When As2O3 in R3m, no. 160 is calculated with LDA (VWN), the calculated band gap is 3.15 eV. In experiments on As2O3 (phase not stated), the band gap is 4.0 eV.
We ran HSE06+D3 on NiPt3S8 in R-3m, no. 166 (+2.4% (10-10) biaxial strain, out-of-plane dimension fixed) and found that its calculated band gap is 0.91 eV.
When CrIn2Ir2NiTi2 in P-4m2, no. 115 is calculated with LDA, the calculated band gap is 0.00 eV.
We ran HSE06+D3 on C18H16N2O4 in P-1, no. 2 (under biaxial strain of -1% in the (100) plane) and found that its calculated band gap is 3.54 eV.